Simulation summary

compound	space group	functional	free-carrier plasma energy without interband screening [eV]	lowest principal unscreened plasma frequency [eV]	energy of the lowest plasmon mode [eV]	width of the transparent region above the plasmon frequency [eV]	solar absorptance of an opaque sample [%]	luminous transmittance T$_{lum}$ for a 10 nm thin film [%]
Ba2PdAg	P4/mmm	r²SCAN	3.98	3.81	1.13	0.00	52	27